PBEsol on rescaled r²SCAN geometries gives migration of the N interstitial in TiSi (Pnma) (remark: not checked against measurements) a diffusion barrier along [010] without ZPE correction of 1.19 eV and an energy barrier for [010] diffusion with zero-point vibrational energy from r2SCAN of 1.20 eV.